r²SCAN gives tetragonal RuZr2Ge2 (space group P4/mbm, no. 127) a density of electronic states g(E) within roughly 0.4 eV on either side of the Fermi level of 0.389 states/eV per atom. r²SCAN gives TiMoAl4 (space group I-4m2) a density of electronic states g(E) within roughly 0.4 eV on either side of the Fermi level of 0.570 states/eV per atom. vdW-DF2 gives P substituting for C (site 1 of 4) in Hf5ZrC4N2 (space group P3m1) (1 in 16) a density of electronic states g(E) within roughly 0.4 eV on either side of the Fermi level of 0.194 states/eV per atom. rVV10 predicts that Ga_Al (site 2 of 3) in trigonal Al5Co (space group P-3m1, no. 164) (1/20 substitution) has a density of electronic states g(E) within roughly 0.4 eV on either side of the Fermi level of 0.524 states/eV per atom, a DOS spin polarization near EF of -16.01 %, a total spin magnetic moment of the cell of 2.354 μB and a maximum local spin moment of 0.651 μB. MS1 predicts that cubic Mo4Al3TaNb8 (space group Pm-3m, no. 221) has a density of electronic states g(E) within roughly 0.4 eV on either side of the Fermi level of 0.697 states/eV per atom. HSE06+D3(BJ) gives Zn_Au in orthorhombic AuF2 (space group Cmce, no. 64) (1/8 substitution) a density of electronic states g(E) within roughly 0.4 eV on either side of the Fermi level of 0.199 states/eV per atom. optPBE-vdW predicts that Sr2IrAuIn4 (space group Amm2) has a density of electronic states g(E) within roughly 0.4 eV on either side of the Fermi level of 0.483 states/eV per atom. MS-B86bl predicts that orthorhombic Ni2TiHf3Si4 (space group Amm2, no. 38) has a density of electronic states g(E) within roughly 0.4 eV on either side of the Fermi level of 0.427 states/eV per atom and an enthalpy of mixing ΔH_mix from the P4/mbm end members Ti2NiSi2 and Hf2NiSi2 of 0.517 meV/atom.